Calculations on LuSi (space group Cmcm) with MS-B86bl yield a volume of 19.9 Å^3/atom.

Calculations on Ge5SSe4 (space group I4/mmm) with DFT-PBEsol yield a volume of 21.0 Å^3/atom.

Calculations on ordered SiSe<sub>1.5</sub>S<sub>0.5</sub> (space group No. 4) with r2SCAN+D3(BJ) yield a volume of 25.6 Å^3/atom.

Calculations on Ge1 Mg1 N2 (space group No. 166) (biaxially strained by +3% in the (10-10) plane) with PET-OMAD-S (machine-learned potential) yield a volume of 9.9 Å^3/atom.